Calculated properties

Crystal, Space group, System, Theory, Remark, Result
β-Ga2O3, C2/m, "N on O's site next to Sn on Ga's site, charge +1, spin 1/2, on the Ga site with 6 O at a mean 2.00 Å and the O site with 3 Ga at a mean 1.87 Å, about Cs symmetry", r²SCAN on HSE06 geometries, -, sum of Ga atomic spin populations -0.01 electrons; sum of N atomic spin populations 0.86 electrons; sum of O atomic spin populations 0.16 electrons; sum of Sn atomic spin populations 0.00 electrons
diffusion of the pair of substitutional Ta and a vacancy on Si sites along the Σ11 (113)[1-10] symmetric tilt grain boundary in fluorite NiSi2, -, -, RPBE, not checked against measurements, "energy barrier to migration along [1-10] 2.12 eV; energy barrier to migration along [33-2] 3.04 eV; lowest activation energy for migration along the boundary minus that in the bulk 0.60 eV; migration barrier in the easiest direction minus the bulk's, plus the segregation energy -0.84 eV"
interstitial H near the interface of pseudomorphic Ge on Si(001), -, "7.3 Å into Ge, measured from interface 1, 2 Ge bonds (q = +1), 1 Ge bonds (q = -1)", HSE06, one site in one model; this method missed its lab check; includes rebonding, "1D configuration coordinate offset ΔQ, charge states +1/-1 9.0 amu^½ Å"
gaseous NiBr2, -, name: nickel dibromide, binary-encounter-Bethe (BEB) theory on G0W0 levels//ωB97X-D3(BJ), not checked against measurements, maximum total EI cross section 11.2 Å²; electron energy at the ionization cross section maximum 70 eV
"initially bare Au(111), after adsorbing 10.3 Cl per nm²", -, "removal of one surface atom as AuCl2(g), 0.87 nm² cell", rev-vdW-DF2//r²SCAN+rVV10, "not checked against measurements; a rebuilt layer, which a real surface needn't reach; an upper bound", "removal energy of the most easily removed site found, with surface species providing any ligands 1.57 eV"
vacuum-separated Hf0.5Zr0.5O2 (001) slab containing 8 cation planes and constructed from the tetragonal structure (space group P42/nmc), -, "indices based on a 3.6 × 3.6 × 5.2 Å unit cell, layered Hf/Zr ordering, 2 adsorbed H2O per face, 26 Å² surface cell", r²SCAN+rVV10, not checked against measurements, "relative energy of the parent bulk polymorph, referenced to bulk monoclinic P21/c 94.5 meV per cation"
a-GaZnO (Ga:Zn = 2:1), -, "Ga atom (bonded to 4 O; 2.75 Å from the defect) at interstitial H (charge +1; as a hydroxyl; nearest metals Zn at 2.3 Å, Ga at 2.4 Å, Zn at 2.5 Å, Ga at 2.7 Å and Ga at 3.2 Å)", r2SCAN, such values missed their lab check; a learned potential made the glass; includes a lasting rearrangement of the glass, C_Q(⁷¹Ga) -17.3 MHz; asymmetry parameter of the nuclear quadrupole interaction 0.62
reaction (CH3)2NNH2* → CH3N(CH2)NH2* + H* on Ru(0001) precovered with 1.3 DMBD per nm², -, "1.59 nm² cell, dmbd: 2,3-dimethylbutadiene", harmonic transition-state theory on optB88-vdW//rev-vdW-DF2, "the same calculation in rev-vdW-DF2 missed its lab check on clean surfaces' barriers; may be too fast, as any rise to the separated fragments isn't counted", log10 of the forward rate constant in s⁻¹ at 200 °C 6.5; log10 of the forward rate constant in s⁻¹ at 300 °C 7.6; log10 of the forward rate constant in s⁻¹ at 400 °C 8.3
Rh(111) (clean surface), -, "C atom (bonded to H, 2 C and Co; one of 3 alike) of intact adsorbed CoCp2, θ = 1.01 nm⁻²", PBEsol ΔSCF on r²SCAN+rVV10 geometries, "not checked against measurements; partly dissociated, with a bond stretched by over 18%; includes a rearrangement of the slab", E_B(C 1s) + Φ(adsorbate-free surface) − E_B(C 1s of C bonded to 4 H in gas-phase CH4) -1.12 eV
the reaction Hf(NH2)F* → Hf(HF)(NH)* on Hf/N-terminated HfN(100), -, -, r²SCAN+rVV10//rev-vdW-DF2, "the same calculation in rev-vdW-DF2 missed its lab check; the path's real top is probably higher; probably too high; only an estimate, as no saddle converged; a reactant or product has no intact minimum", activation energy (E_a) relative to the adsorbed reactant state 3.00 eV
monoclinic ZrO2(010) sandwiched between TiN(001) electrodes with an excess of 5.5 O atoms/nm², -, O atom (bonded to 1 Ti at 1.92 Å and 2 Zr at 2.02 to 2.27 Å; 2.8 Å from the defect's centre; 2.1 Å into the monoclinic ZrO2(010) from the electrode's outer plane) at C on N's site (in the electrode's outer plane) in a stack, r2SCAN, one small model of the interface, q_Bader(O) in the ground state -1.23 e; number of electrons gained by the core-ionized atom in bands within ~1 eV of E_F 0.00
[Zr(C2H4NO2)(OH)2(H2O)3]⁺ cation in water, -, "pentagonal bipyramidal, singlet, ligand bound by 1 amine N and 1 carboxyl O; ligand, in any protonation state: glycinate", ωB97M-V/SMD//B3LYP-D4 with no outer waters, -, Zr–ligand Wiberg bond order (carboxyl O donor) 0.53; Wiberg bond index (WBI) for Zr–N(amine) 0.39; WBI of the Zr–O(hydroxide) bond 0.88; smallest Wiberg bond order among the Zr–OH2 bonds 0.30; maximum Zr–OH₂ Wiberg bond index 0.35
Pt(111) (clean surface), -, "Cl atom (bonded to 3 Pt of the surface) of reacted Si2Cl6 (split into Cl3Si (on Pt), Cl2Si (on Pt) and Cl (on Pt)), θ = 0.94 nm⁻²", PBEsol ΔSCF on r²SCAN+rVV10 geometries, not checked against measurements; other products may be lower, "Cl 2p3/2 BE shift (after adding the work function of the surface without adsorbates, reference: Cl attached to Si in Si2Cl6 vapor) -2.11 eV"
Si, -, "Au–Na complex (Au(Si)–Na(i)), +1 charge state, S = 1/2, symmetry close to Cs", HSE06, the ground state is unsure, sum of Au atomic spin populations 0.16 electrons; sum of Na atomic spin populations 0.01 electrons; sum of Si atomic spin populations 0.83 electrons
gaseous SiCl2(NEtMe), -, name: dichloro(ethylmethylamido)silicon, binary-encounter-Bethe (BEB) theory on Hartree-Fock orbitals with an ωB97M-V threshold, this method missed its lab check, maximum total EI cross section 18.8 Å²
ZrN, Fm-3m, (110) equi-biaxial tensile straining with free Poisson relaxation perpendicular to the plane, r2SCAN, past the first instability in r2SCAN, out-of-plane strain at 10% biaxial strain -5.1 %; out-of-plane strain at 12% biaxial strain -5.8 %; out-of-plane strain at 14% biaxial strain -6.4 %; out-of-plane strain at 16% biaxial strain -7.1 %; out-of-plane strain at 18% biaxial strain -7.7 %; out-of-plane strain at 20% biaxial strain -8.2 %
"4H-SiC(0001), with one OH on each top Si atom", -, "ordered monolayer of the silanetriol C11H24O3Si (O-H* + R-Si(OH)3 → O-Si(OH)2R* + H2O, R = undec-10-enyl)", BEEF-vdW on rev-vdW-DF2 geometries, "not checked against measurements; on the hexagonally stacked one of this polytype's two terraces; the silanes aren't cross-linked; a small difference, which magnifies errors", "ΔE per added molecule (3.49 → 4.07 molecules/nm², ΔE < 0 favorable) 0.1 eV; ΔE per added molecule (4.07 → 4.88 molecules/nm², ΔE < 0 favorable) 3.5 eV"
HfSiO4, I41/amd, "Al on Si's site next to La on Hf's site, charge -1, spin 1/2, about C1 symmetry, nucleus: O with 1 Si at 1.64 Å and 2 Hf at 2.14 to 2.28 Å, 2.37 Å from the atom with the most spin", r²SCAN on HSE06 geometries, -, ¹⁷O NQCC 2.35 MHz; Voronoi spin population of the atom 0.167 electrons
"fluorinated monoclinic ZrO2(-111), with 18.0 F per nm²", -, "ligand transfer F* + Si(CH3)3(NMe2) → NMe2* + SiF(CH3)3, which hands NMe2 to a top Zr atom (originally bonded to 5 F and 3 O), 1.33 nm² cell", r²SCAN+rVV10, "the starting site has a lower form; the surface is metastable, as it has a lower form", "ZPE correction to the activation energy from the adsorbed state -0.02 eV; zero-point contribution to the energy of the transition state above the separated reactants -0.02 eV; zero-point correction to the adsorption energy before reaction 0 eV; zero-point energy correction to the reaction energy, from separated reactants to separated products 0.00 eV"
quartz (SiO2), P3_221, "Hf–Zr complex (Hf(Si)–Zr(Si)), charge +1, spin 1/2, about C1 symmetry, nucleus: Zr with 6 O at 1.90 to 2.82 Å, part of the defect, 2.19 Å from the atom with the most spin", HSE06, the isotropic part is numerically unsure by about 3 MHz; the isotropic part lacks core polarization, smallest-magnitude principal value of the ⁹¹Zr hyperfine tensor 17.7 MHz; ⁹¹Zr hyperfine interaction tensor eigenvalue of second-largest magnitude 18.3 MHz; ⁹¹Zr hyperfine interaction tensor eigenvalue of greatest magnitude 18.7 MHz
o-HfO2, Pca2_1, substitutional C on the Hf site, r2SCAN, this charge state isn't settled, Bader charge of the C atom in charge state +4 2.34 e
2H-MoSe2, P6_3/mmc, substitutional Ni on the Mo site, r²SCAN+rVV10 with HSE06 band edges, less sure for a partly filled d or f shell; this method missed its lab check, trap level E_t − E_v (+/0) 0.19 eV; trap depth E_c − E_t (+/0) 1.21 eV; trap level E_t − E_v (0/−) 0.62 eV; trap depth E_c − E_t (0/−) 0.77 eV
gas-phase dissociative electron attachment e⁻ + 4-MeOC6H4NH2 → C7H8NO (SMILES COc1ccc([NH])cc1) + H⁻, -, parent molecule: 4-methoxyaniline, CCSD(T)//ωB97X-D3(BJ), not checked against measurements, 0 K thermochemical threshold energy 3.02 eV
Zn2SnO4 (P4122) doped with 1.5×10^21 cm^-3 W on Sn sites (12.5% substitution), -, "periodically repeated neutral dopants, lattice constants fixed at the undoped r2SCAN values", r2SCAN, not checked against measurements, "mean normal strain (ε_xx + ε_yy + ε_zz)/3 on freeing the cell 0.000 %; relative change in lattice parameter c on relaxing the cell 0.203 %; fractional change in lattice spacing normal to c if the supercell were relaxed -0.102 %; ratio of linear lattice strain to dopant concentration, ε/N 0.00 Å3; calculated E_g(strained) − E_g(unstrained) for the dopant-induced lattice strain alone -0.006 eV"